Relaxed structures from a DFT study of interstitial Ag at the 90° Shockley partial in Si (Fd-3m)

They can include metastable forms and reference structures, such as a clean host or a free molecule. Learned potentials proposed many of the starting structures, and made any amorphous part.

The defect in the dipole's cell (AgSi576, charge -1), relaxed in r2SCAN:
577
Lattice="18.8433 -18.9121 -0.0004 21.0148 18.9121 -0.0003 0 0 15.3992" pbc="T T T"
Si 16.469 -12.989 0.036
Si 23.09 -12.989 0.042
Si 18.681 -12.199 0.032
Si 25.26 -12.152 0.037
Si 11.932 -9.853 0.026
Si 7.474 -6.657 0.046
Si 9.705 -5.791 0.043
Si 30.725 5.798 0.029
Si 32.957 6.661 0.037
Si 26.252 9.055 -0.001
Si 28.492 9.856 0.026
Si 15.171 12.176 0.028
Si 21.756 12.211 0.033
Si 17.35 12.996 0.03
Si 23.971 12.998 0.043
Si 21.018 -16.151 0.091
Si 16.584 -15.347 0.068
Si 9.695 -3.374 0.065
Si 31.816 -2.885 0.087
Si 5.072 -2.749 0.102
Si 38.005 -0.39 0.139
Si 35.398 2.755 0.071
Si 8.649 2.9 0.127
Si 30.754 3.386 0.051
Si 4.349 3.57 0.096
Si 17.262 15.344 0.07
Si 23.876 15.358 0.082
Si 19.436 16.16 0.08
Si 2.496 0.404 0.176
Si 35.771 0.405 0.173
Si 4.749 -0.392 0.251
Si 31.379 -0.609 0.434
Si 9.092 0.621 0.528
Si 11.357 0.631 1.426
Si 29.043 -0.582 1.495
Si 15.733 -0.396 1.696
Si 24.623 0.401 1.721
Si 26.442 -3.56 1.827
Si 13.145 -3.475 1.824
Si 19.89 -3.543 1.834
Si 28.666 -2.875 1.822
Si 15.444 -2.742 1.822
Si 22.122 -2.738 1.829
Si 22.372 -0.387 1.773
Si 17.991 0.396 1.763
Si 18.277 2.745 1.822
Si 24.938 2.746 1.83
Si 11.775 2.913 1.786
Si 20.513 3.549 1.837
Si 27.227 3.481 1.825
Si 13.989 3.6 1.806
Si 14.052 5.939 1.846
Si 15.3 -9.837 1.923
Si 21.951 -9.84 1.919
Si 28.523 -9.789 1.87
Si 17.529 -9.054 1.915
Si 24.147 -9.029 1.911
Si 30.74 -6.773 1.867
Si 17.557 -6.692 1.876
Si 24.167 -6.683 1.876
Si 13.083 -5.856 1.877
Si 19.787 -5.902 1.871
Si 26.373 -5.903 1.857
Si 20.626 5.909 1.872
Si 27.326 5.86 1.883
Si 29.588 6.628 1.937
Si 16.258 6.707 1.868
Si 22.86 6.699 1.881
Si 9.689 6.806 1.863
Si 16.281 9.052 1.906
Si 22.896 9.062 1.918
Si 11.906 9.822 1.87
Si 25.129 9.846 1.929
Si 18.479 9.855 1.916
Si 17.71 -16.144 2.008
Si 19.904 -15.349 2.008
Si 13.109 -13.012 1.965
Si 19.794 -12.993 1.964
Si 15.332 -12.206 1.956
Si 21.99 -12.195 1.96
Si 10.814 -9.03 1.952
Si 10.827 -6.625 1.956
Si 32.922 -5.97 1.961
Si 6.319 -5.888 1.977
Si 32.873 -3.638 2.013
Si 6.248 -3.515 2.014
Si 35.022 -2.78 2.007
Si 8.468 -2.65 2.026
Si 32.043 2.688 1.979
Si 5.445 2.77 2.032
Si 34.253 3.533 1.992
Si 7.571 3.665 2.039
Si 7.511 5.997 1.968
Si 29.607 9.032 1.951
Si 18.444 12.208 1.955
Si 25.107 12.217 1.963
Si 20.642 13.003 1.963
Si 20.543 15.359 2.003
Si 22.739 16.152 2.014
Si 1.428 -0.398 2.095
Si 34.757 -0.431 2.11
Si 39.039 0.409 2.081
Si 5.814 0.422 2.201
Si 32.511 0.285 2.266
Si 8.091 -0.311 2.387
Ag 30.107 1.213 2.928
Si 12.37 -0.304 3.421
Si 27.79 0.251 3.534
Si 14.661 0.406 3.596
Si 25.379 -2.776 3.748
Si 12.023 -2.648 3.74
Si 19.061 -0.399 3.697
Si 25.555 -0.437 3.679
Si 21.308 0.409 3.708
Si 14.993 2.75 3.723
Si 10.775 3.763 3.736
Si 18.636 -9.848 3.845
Si 25.227 -9.82 3.84
Si 20.849 -9.056 3.839
Si 14.172 -9.049 3.845
Si 27.422 -9.041 3.797
Si 14.197 -6.669 3.806
Si 20.871 -6.701 3.802
Si 27.422 -6.722 3.784
Si 29.642 -6.045 3.784
Si 16.45 -5.903 3.796
Si 23.08 -5.903 3.796
Si 29.642 -3.74 3.766
Si 23.167 -3.554 3.762
Si 16.546 -3.54 3.754
Si 18.805 -2.752 3.756
Si 28.233 2.663 3.787
Si 21.593 2.758 3.763
Si 17.214 3.54 3.75
Si 23.854 3.547 3.767
Si 17.321 5.897 3.789
Si 23.963 5.909 3.804
Si 10.781 6.068 3.776
Si 12.999 6.747 3.775
Si 19.536 6.699 3.801
Si 26.218 6.674 3.814
Si 13.003 9.067 3.795
Si 19.571 9.058 3.837
Si 15.2 9.841 3.836
Si 21.786 9.85 3.847
Si 21.017 -16.152 3.943
Si 16.572 -15.353 3.928
Si 16.462 -12.994 3.888
Si 23.088 -12.99 3.892
Si 18.675 -12.206 3.883
Si 25.259 -12.154 3.887
Si 11.934 -9.85 3.876
Si 7.475 -6.659 3.897
Si 9.705 -5.792 3.893
Si 9.696 -3.375 3.914
Si 31.768 -2.87 3.936
Si 35.381 2.749 3.943
Si 30.786 3.441 3.938
Si 4.347 3.569 3.946
Si 30.712 5.835 3.882
Si 32.961 6.663 3.888
Si 26.252 9.054 3.85
Si 28.493 9.853 3.878
Si 15.17 12.175 3.88
Si 21.756 12.211 3.883
Si 17.347 12.999 3.888
Si 23.971 12.998 3.893
Si 17.256 15.349 3.936
Si 23.876 15.357 3.933
Si 19.431 16.161 3.937
Si 5.072 -2.749 3.952
Si 37.972 -0.392 4.015
Si 2.495 0.403 4.029
Si 8.65 2.9 3.977
Si 4.749 -0.392 4.102
Si 35.719 0.394 4.061
Si 31.336 -0.587 4.296
Si 9.094 0.622 4.378
Si 28.985 -0.616 5.343
Si 11.359 0.631 5.275
Si 15.732 -0.397 5.548
Si 22.346 -0.383 5.649
Si 17.99 0.394 5.617
Si 24.58 0.411 5.626
Si 11.776 2.913 5.635
Si 28.521 -9.79 5.719
Si 30.737 -6.78 5.717
Si 17.555 -6.694 5.727
Si 24.154 -6.7 5.725
Si 13.083 -5.857 5.727
Si 19.785 -5.903 5.723
Si 26.357 -5.931 5.707
Si 26.412 -3.598 5.677
Si 13.145 -3.476 5.674
Si 19.887 -3.544 5.689
Si 28.619 -2.9 5.664
Si 15.443 -2.743 5.673
Si 22.118 -2.738 5.686
Si 18.276 2.743 5.674
Si 24.933 2.751 5.701
Si 20.51 3.549 5.69
Si 27.233 3.497 5.748
Si 13.989 3.6 5.656
Si 14.052 5.939 5.696
Si 20.626 5.908 5.723
Si 27.325 5.872 5.744
Si 16.258 6.706 5.718
Si 22.859 6.7 5.734
Si 9.688 6.806 5.712
Si 11.906 9.816 5.719
Si 13.098 -13.021 5.822
Si 19.791 -12.996 5.815
Si 15.323 -12.211 5.807
Si 21.986 -12.201 5.811
Si 15.296 -9.841 5.774
Si 21.945 -9.848 5.769
Si 17.526 -9.057 5.765
Si 10.814 -9.031 5.803
Si 24.139 -9.041 5.762
Si 10.826 -6.626 5.806
Si 32.913 -5.961 5.803
Si 6.32 -5.889 5.827
Si 7.511 5.997 5.818
Si 29.588 6.628 5.813
Si 29.607 9.032 5.806
Si 16.281 9.05 5.756
Si 22.897 9.062 5.768
Si 25.129 9.846 5.78
Si 18.479 9.853 5.767
Si 18.444 12.206 5.806
Si 25.108 12.217 5.813
Si 20.642 13.002 5.813
Si 17.708 -16.145 5.862
Si 19.902 -15.351 5.86
Si 32.85 -3.624 5.859
Si 6.249 -3.516 5.864
Si 34.989 -2.752 5.861
Si 8.469 -2.65 5.875
Si 1.427 -0.4 5.947
Si 39.037 0.408 5.936
Si 31.987 2.67 5.881
Si 5.446 2.77 5.881
Si 34.205 3.521 5.857
Si 7.572 3.665 5.888
Si 20.542 15.358 5.855
Si 22.739 16.151 5.865
Si 34.618 -0.404 5.998
Si 5.816 0.422 6.05
Si 8.093 -0.311 6.236
Si 32.328 0.319 6.178
Si 12.37 -0.304 7.271
Si 27.987 0.3 7.315
Si 14.659 0.406 7.447
Si 25.705 -0.391 7.495
Si 27.423 -9.045 7.648
Si 27.422 -6.726 7.634
Si 29.641 -6.046 7.632
Si 16.447 -5.906 7.648
Si 23.093 -5.887 7.646
Si 29.643 -3.743 7.601
Si 16.542 -3.543 7.606
Si 23.191 -3.531 7.613
Si 18.8 -2.754 7.611
Si 25.41 -2.739 7.594
Si 12.023 -2.647 7.59
Si 19.048 -0.401 7.559
Si 21.291 0.409 7.577
Si 28.387 2.637 7.623
Si 14.992 2.75 7.574
Si 21.587 2.759 7.618
Si 17.213 3.539 7.601
Si 23.845 3.55 7.629
Si 10.775 3.763 7.585
Si 17.321 5.896 7.638
Si 10.781 6.069 7.625
Si 12.999 6.746 7.625
Si 13.002 9.066 7.646
Si 16.461 -12.992 7.738
Si 23.088 -12.991 7.742
Si 18.675 -12.204 7.733
Si 25.259 -12.155 7.737
Si 11.929 -9.857 7.727
Si 18.639 -9.844 7.696
Si 25.227 -9.822 7.691
Si 14.167 -9.054 7.695
Si 20.852 -9.05 7.689
Si 7.476 -6.658 7.747
Si 14.194 -6.673 7.657
Si 20.88 -6.691 7.652
Si 9.706 -5.791 7.743
Si 30.716 5.786 7.741
Si 23.961 5.912 7.658
Si 19.536 6.699 7.652
Si 26.217 6.681 7.673
Si 32.949 6.655 7.741
Si 19.571 9.057 7.687
Si 26.252 9.059 7.703
Si 15.197 9.846 7.681
Si 21.786 9.85 7.697
Si 28.493 9.856 7.731
Si 15.165 12.182 7.723
Si 21.757 12.21 7.732
Si 17.342 13.006 7.732
Si 23.972 12.997 7.742
Si 21.019 -16.152 7.792
Si 16.569 -15.351 7.78
Si 9.697 -3.375 7.764
Si 31.769 -2.868 7.802
Si 5.074 -2.749 7.801
Si 35.375 2.755 7.793
Si 8.651 2.901 7.826
Si 30.726 3.37 7.762
Si 4.349 3.569 7.796
Si 17.244 15.359 7.778
Si 23.878 15.357 7.782
Si 19.424 16.162 7.783
Si 37.955 -0.392 7.858
Si 2.5 0.403 7.876
Si 35.695 0.398 7.906
Si 4.753 -0.392 7.95
Si 31.306 -0.588 8.177
Si 9.095 0.622 8.226
Si 11.358 0.632 9.124
Si 29.05 -0.601 9.159
Si 15.726 -0.396 9.401
Si 24.647 0.403 9.441
Si 26.432 -3.578 9.523
Si 13.144 -3.476 9.525
Si 19.893 -3.543 9.538
Si 28.647 -2.888 9.504
Si 15.442 -2.743 9.524
Si 22.127 -2.736 9.535
Si 22.388 -0.386 9.485
Si 17.982 0.396 9.473
Si 18.272 2.745 9.527
Si 24.962 2.748 9.539
Si 11.775 2.914 9.485
Si 27.267 3.477 9.549
Si 13.987 3.6 9.506
Si 20.507 3.551 9.544
Si 14.051 5.939 9.546
Si 15.295 -9.843 9.625
Si 21.95 -9.842 9.619
Si 28.522 -9.791 9.57
Si 17.526 -9.057 9.616
Si 24.144 -9.033 9.611
Si 30.737 -6.779 9.567
Si 17.556 -6.694 9.577
Si 24.164 -6.689 9.575
Si 13.082 -5.858 9.578
Si 19.788 -5.902 9.573
Si 26.369 -5.916 9.555
Si 20.625 5.909 9.574
Si 27.335 5.858 9.587
Si 16.257 6.708 9.565
Si 22.858 6.701 9.586
Si 9.689 6.805 9.563
Si 16.28 9.051 9.6
Si 22.896 9.064 9.619
Si 11.905 9.817 9.57
Si 25.128 9.848 9.632
Si 18.477 9.856 9.613
Si 17.71 -16.143 9.709
Si 19.904 -15.349 9.708
Si 13.095 -13.024 9.671
Si 19.793 -12.994 9.664
Si 15.321 -12.214 9.658
Si 21.989 -12.197 9.66
Si 10.814 -9.031 9.653
Si 10.826 -6.626 9.656
Si 32.916 -5.969 9.655
Si 6.32 -5.887 9.677
Si 32.856 -3.637 9.713
Si 6.25 -3.515 9.713
Si 34.991 -2.756 9.713
Si 8.47 -2.65 9.725
Si 31.962 2.651 9.717
Si 5.449 2.77 9.73
Si 34.185 3.517 9.702
Si 7.574 3.665 9.738
Si 7.512 5.997 9.668
Si 29.595 6.622 9.656
Si 29.609 9.028 9.655
Si 18.443 12.21 9.651
Si 25.108 12.218 9.663
Si 20.642 13.003 9.66
Si 20.542 15.359 9.7
Si 22.739 16.151 9.712
Si 1.428 -0.399 9.789
Si 39.037 0.41 9.774
Si 34.633 -0.406 9.857
Si 5.821 0.423 9.898
Si 32.345 0.311 10.041
Si 8.096 -0.311 10.085
Si 12.364 -0.304 11.121
Si 28.048 0.306 11.167
Si 25.746 -0.39 11.335
Si 14.653 0.407 11.298
Si 25.425 -2.734 11.443
Si 12.021 -2.647 11.44
Si 19.066 -0.399 11.4
Si 21.318 0.409 11.412
Si 14.989 2.751 11.424
Si 10.775 3.762 11.436
Si 18.642 -9.842 11.545
Si 25.23 -9.818 11.54
Si 14.169 -9.052 11.545
Si 20.855 -9.047 11.539
Si 27.425 -9.04 11.498
Si 14.196 -6.671 11.507
Si 20.885 -6.689 11.502
Si 27.427 -6.719 11.484
Si 29.645 -6.037 11.482
Si 16.45 -5.904 11.497
Si 23.099 -5.883 11.496
Si 29.652 -3.731 11.453
Si 16.546 -3.541 11.455
Si 23.203 -3.526 11.461
Si 18.806 -2.751 11.458
Si 28.397 2.65 11.463
Si 21.6 2.759 11.462
Si 17.208 3.543 11.451
Si 23.864 3.546 11.469
Si 17.318 5.9 11.488
Si 23.967 5.909 11.504
Si 10.78 6.068 11.476
Si 12.998 6.747 11.476
Si 19.534 6.701 11.5
Si 26.224 6.672 11.516
Si 13.002 9.068 11.497
Si 19.57 9.059 11.534
Si 15.201 9.837 11.53
Si 21.785 9.852 11.546
Si 21.024 -16.151 11.638
Si 16.568 -15.35 11.624
Si 16.464 -12.991 11.587
Si 23.091 -12.989 11.591
Si 18.678 -12.202 11.582
Si 25.261 -12.152 11.587
Si 11.931 -9.855 11.577
Si 7.475 -6.658 11.596
Si 9.705 -5.791 11.593
Si 9.695 -3.375 11.615
Si 5.074 -2.749 11.649
Si 35.373 2.755 11.634
Si 30.734 3.371 11.61
Si 4.353 3.571 11.643
Si 30.72 5.787 11.59
Si 32.952 6.657 11.591
Si 26.254 9.054 11.55
Si 28.493 9.855 11.577
Si 15.172 12.169 11.57
Si 21.756 12.211 11.581
Si 17.346 13.003 11.581
Si 23.972 12.998 11.592
Si 17.252 15.355 11.626
Si 23.878 15.358 11.63
Si 19.43 16.161 11.631
Si 31.786 -2.876 11.656
Si 37.975 -0.391 11.701
Si 2.505 0.405 11.718
Si 35.724 0.402 11.749
Si 8.65 2.9 11.677
Si 4.755 -0.392 11.795
Si 31.348 -0.593 12.042
Si 9.092 0.622 12.078
Si 29.089 -0.592 13.033
Si 11.356 0.631 12.977
Si 15.729 -0.396 13.245
Si 22.404 -0.382 13.328
Si 17.986 0.396 13.313
Si 24.668 0.404 13.283
Si 11.774 2.913 13.336
Si 28.522 -9.789 13.42
Si 30.738 -6.773 13.418
Si 17.559 -6.692 13.426
Si 24.169 -6.685 13.425
Si 13.082 -5.857 13.426
Si 19.792 -5.899 13.422
Si 26.374 -5.91 13.406
Si 26.445 -3.57 13.375
Si 13.144 -3.476 13.373
Si 19.898 -3.54 13.386
Si 28.661 -2.876 13.36
Si 15.442 -2.743 13.372
Si 22.134 -2.733 13.382
Si 18.274 2.746 13.37
Si 24.969 2.749 13.388
Si 27.277 3.477 13.399
Si 13.987 3.601 13.357
Si 20.508 3.551 13.385
Si 14.051 5.939 13.396
Si 20.625 5.91 13.421
Si 27.338 5.858 13.436
Si 16.256 6.709 13.418
Si 22.859 6.7 13.431
Si 9.688 6.806 13.413
Si 11.905 9.821 13.42
Si 13.101 -13.022 13.518
Si 19.797 -12.991 13.512
Si 15.326 -12.211 13.506
Si 21.992 -12.194 13.509
Si 15.298 -9.841 13.474
Si 21.953 -9.84 13.468
Si 17.528 -9.055 13.465
Si 10.814 -9.03 13.502
Si 24.147 -9.029 13.461
Si 10.826 -6.625 13.505
Si 32.925 -5.984 13.5
Si 6.319 -5.887 13.526
Si 34.195 3.519 13.548
Si 7.511 5.997 13.518
Si 29.596 6.629 13.5
Si 29.609 9.032 13.502
Si 16.281 9.052 13.454
Si 22.896 9.063 13.466
Si 25.129 9.847 13.478
Si 18.479 9.853 13.463
Si 18.446 12.205 13.499
Si 25.107 12.217 13.512
Si 20.644 13.002 13.51
Si 20.546 15.357 13.549
Si 17.718 -16.141 13.55
Si 19.91 -15.347 13.553
Si 32.875 -3.659 13.554
Si 6.248 -3.515 13.563
Si 35.004 -2.759 13.559
Si 8.468 -2.65 13.575
Si 1.442 -0.398 13.633
Si 39.061 0.413 13.613
Si 31.977 2.648 13.56
Si 5.446 2.77 13.581
Si 7.572 3.665 13.589
Si 22.742 16.151 13.56
Si 34.67 -0.407 13.691
Si 5.814 0.422 13.75
Si 8.091 -0.311 13.936
Si 32.401 0.313 13.886
Si 12.368 -0.304 14.971
Si 28.04 0.313 15.02
Si 14.659 0.407 15.146
Si 19.06 -0.4 15.242
Si 25.745 -0.383 15.192
Si 21.31 0.407 15.249
Si 27.426 -9.036 15.348
Si 27.429 -6.715 15.335
Si 29.647 -6.028 15.335
Si 16.449 -5.904 15.345
Si 23.1 -5.88 15.345
Si 29.67 -3.72 15.309
Si 16.545 -3.541 15.302
Si 23.204 -3.523 15.311
Si 18.803 -2.752 15.304
Si 25.427 -2.728 15.292
Si 12.022 -2.647 15.29
Si 28.404 2.65 15.322
Si 14.992 2.751 15.273
Si 21.591 2.758 15.305
Si 17.214 3.542 15.3
Si 23.849 3.545 15.308
Si 10.774 3.763 15.286
Si 17.321 5.898 15.338
Si 10.781 6.068 15.326
Si 12.998 6.747 15.326
Si 19.536 6.7 15.35
Si 13.002 9.068 15.346
Si 18.644 -9.84 15.394
Si 25.23 -9.817 15.39
Si 14.17 -9.05 15.394
Si 20.857 -9.045 15.388
Si 14.196 -6.67 15.355
Si 20.886 -6.687 15.351
Si 23.964 5.908 15.351
Si 26.22 6.675 15.361
Si 19.57 9.058 15.386
Si 15.2 9.842 15.385
Si 21.786 9.851 15.396
